First-principles data

[PBEsol] CaAl2Si2 (P-3m1), constrained to the SrAl2Si2 lattice: nearest-neighbor distance averaged over all atoms = 2.644 Å, mean Ca-site bond distance (CN = 6) = 3.105 Å